Computed values

Na2YBiTe4 (P2/m) by DFT-PBEsol (remark: without LO-TO splitting) -> top zone-centre optical mode 171 1/cm
Ba₂CuNiGe₆ (Amm2) by r²SCAN+SOC -> calculated energy gap 0.00 eV